First-principles data

Eu2Zn2As3 [C2/m]
functional: r²SCAN
calculated Eg: 0.00 eV

MgNi4Zn3 [P4/mmm]
functional: r²SCAN
calculated Eg: 0.00 eV

Na3Y2PaSe6 [C2/m]
functional: HSE06
calculated Eg: 0.00 eV

NbTeO5 [P1]
functional: HSE06
calculated Eg: 3.35 eV

K5Pr4Si4O16F [I-4]
functional: HSE06
remark: 4f levels left out
calculated Eg: 6.84 eV

Rb2PaNpO6 [P4/mmm]
functional: r²SCAN
calculated Eg: 0.73 eV

YAg2Zn2 [C2/m]
functional: r²SCAN
calculated Eg: 0.00 eV

MgP4 [P41212]
functional: HSE06
calculated Eg: 2.12 eV

HfPt5Zn2 [I4/mmm]
functional: r²SCAN
calculated Eg: 0.00 eV

LiLa2NpS6 [P2_1/c]
functional: r²SCAN
calculated Eg: 0.84 eV

C8H12N2O6 [P2_1/c]
functional: HSE06
calculated Eg: 4.04 eV

CaLaCu2 [P6_3/mmc]
functional: r²SCAN
calculated Eg: 0.00 eV